| compound | theory | remark | result |
|---|---|---|---|
| gas-phase reaction Ca(OEt)2 → Ca(OH)(OEt) + C2H4 | ωB97M-V//PBE0-D3(BJ) | not checked against measurements | one-step activation enthalpy at 298 K 261.2 kJ mol⁻¹; ΔG^‡ for one step at 298 K, 1 bar 260 kJ mol⁻¹; ΔG^‡ for one step at 500 K, 1 bar 260 kJ mol⁻¹; ΔG^‡ for one step at 700 K, 1 bar 260 kJ mol⁻¹ |
| gas-phase oxidative addition Ir(MeCp) + NH3 → IrH(MeCp)(NH2) | ωB97M-V//ωB97X-D3(BJ) | this method missed its lab check on activation energies; strong spin-orbit coupling is left out | 298 K activation enthalpy for the triplet channel measured from the separated-reactant asymptote -67.1 kJ mol⁻¹ |